Computed values

[HSE06 ΔSCF on r²SCAN geometries] InGaZnO₄ (amorphous, low density, 5.24 g/cm³), O atom (neighbours Ga at 1.80 Å (which has 4 O), Zn at 1.92 Å (4 O), Zn at 1.94 Å (2 O); 2.68 Å from the defect) at an O vacancy (charge 0; the missing O was bonded to 1 Ga and 2 Zn; nearest metals Zn at 1.4 Å, Zn at 1.6 Å, Ga at 1.6 Å, Zn at 3.5 Å and Ga at 3.6 Å) (remark: not checked against measurements; a learned potential made the glass): core-level O 1s binding-energy shift (relative to its element's mean in the defect-free film) = -0.09 eV